With r²SCAN, we obtain for a (10-11) slab of Ca2LaAg2Al7 [R-3m] (outermost layer half a layer of La, subsurface Al) a half the trace of the surface stress tensor (tensile positive) of 1.1 N/m.